DFT results

With DFT (r2SCAN), we obtain for Ca4PdAg [P4/mcc, tetragonal] a K_0 of 34 GPa.
With r2SCAN+U, we obtain for KMn2O(HPO4)(PO4) [P21/m] a K_0 of 82 GPa.
With r2SCAN+rVV10, we obtain for C20H16N4O16Yb2 [P-1, triclinic] a K_0 of 32 GPa.
With r2SCAN+U, we obtain for SrFeF4 [C2/c, monoclinic] a K_0 of 75 GPa.
Calculations on ScAlTeO6 [P-31c] with DFT (r2SCAN) yield a K_0 of 182 GPa.
With DFT (r2SCAN), we obtain for BaF (barium monofluoride) [R-3m, rhombohedral] a K_0 of 32 GPa.
With r2SCAN+rVV10, we obtain for B2S2O9 [C2, monoclinic] a K_0 of 42 GPa.
With DFT (r2SCAN), we obtain for Sc4MgAg2Zn [R-3m, rhombohedral] a K_0 of 76 GPa.